Compound; Space group; Method; Calculated least direct gap [eV]
trigonal Rb2LiGaF6; P-3m1, trigonal; HSE06; 8.74
Co3CrO4(OH)4; P-1; HSE06; 3.40